DFT results

revPBE0 gives a neutral polonium-on-scandium antisite defect (PoSc) in orthorhombic ScPoBr (Pmmn, No. 59) (24 atoms per supercell) a computed maximum gap around the Fermi energy of 0.879 eV, a computed electronic gap between occupied and empty levels of 0.879 eV and a maximum local spin moment of 0.377 Bohr magnetons.
DD-RSH-CAM gives a phosphorus dopant on a zinc site (PZn) (4-fold site) in tetragonal Zn2TiO4 (dizinc titanate) (P4322, No. 95) (1 of 8 replaced) a computed maximum gap around the Fermi energy of 2.047 eV, a computed electronic gap between occupied and empty levels of 2.047 eV, a net spin magnetization integrated over the cell of 1 Bohr magnetons and a maximum local spin moment of 0.370 Bohr magnetons. Experimentally, undoped Zn2TiO4 (cubic inverse spinel, Fd-3m) has an optical gap of 3.44 eV (direct Tauc plot, phase assigned within multiphase powder, diffuse reflectance Tauc plot).
r2SCAN50 predicts that monoclinic Ca2MnTaO6 (P21/m, No. 11) (remark: doubtful) has a computed maximum gap around the Fermi energy of 5.694 eV.
DD-r2SCANH predicts that a neutral S vacancy (site 3 of 3) in Ba2HgS3 (Pnma) (48-atom cell) has a computed maximum gap around the Fermi energy of 2.561 eV and a computed electronic gap between occupied and empty levels of 2.561 eV.
GAM predicts that a chromium dopant on a niobium site (CrNb) in cubic pyrochlore calcium pyroniobate (1 of 8 replaced) has a computed maximum gap around the Fermi energy of 1.297 eV and a computed electronic gap between occupied and empty levels of 0.000 eV. In experiments on undoped Ca2Nb2O7 (phase not stated), the band gap is 4.3 eV (powder).
LDA predicts that a bismuth dopant on a selenium site (BiSe) (site 3 of 3) in monoclinic W3MoSe3Te5 (Cm, No. 8) (1 of 6 replaced) has a computed maximum gap around the Fermi energy of 0.456 eV and a computed electronic gap between occupied and empty levels of 0.000 eV.
HSE06 predicts that a gadolinium dopant on a cadmium site (GdCd) in B1 cadmium(II) sulfide (1 of 16 replaced) has a computed maximum gap around the Fermi energy of 1.180 eV and a computed electronic gap between occupied and empty levels of 0.000 eV. When undoped CdS (P63mc) is measured, the band gap is 2.42 eV (bulk).
vdW-DF3-opt1 gives a neutral oxygen self-interstitial (O_i) in orthorhombic SrScPO (Pmc21, No. 26) (32 atoms per supercell) a computed maximum gap around the Fermi energy of 1.429 eV and a computed electronic gap between occupied and empty levels of 1.429 eV.
mBEEF predicts that monoclinic In5AlP6 (C2, No. 5) has a computed maximum gap around the Fermi energy of 1.554 eV and a computed electronic gap between occupied and empty levels of 1.554 eV.
rev-vdW-DF2 gives a neutral phosphorus-on-arsenic antisite defect (PAs) (site 1 of 3) in monoclinic Al6PAs3Sb2 (Pm, No. 6) (24 atoms per supercell) a computed maximum gap around the Fermi energy of 0.837 eV and a computed electronic gap between occupied and empty levels of 0.837 eV.
HSE06 predicts that a barium dopant on a cesium site (BaCs) in orthorhombic CsTe (Pbam, No. 55) (25% Ba substitution) has a computed maximum gap around the Fermi energy of 0.811 eV, a computed electronic gap between occupied and empty levels of 0.811 eV, a net spin magnetization integrated over the cell of 1 Bohr magnetons and a maximum local spin moment of 0.322 Bohr magnetons.
r²SCAN predicts that a neutral S vacancy (next to 2 Cd and 2 Mg) in MgCd3S2Se2 (Amm2) (32-atom cell) has a computed maximum gap around the Fermi energy of 1.895 eV and a computed electronic gap between occupied and empty levels of 1.895 eV.